Within binary-encounter-Bethe (BEB) theory on Hartree-Fock orbitals with an ωB97M-V threshold, gaseous Mg(SH) (name: (sulfanyl)magnesium) (remark: this method missed its lab check) is found to have a peak total electron-impact ionization cross section of 8.17 Å².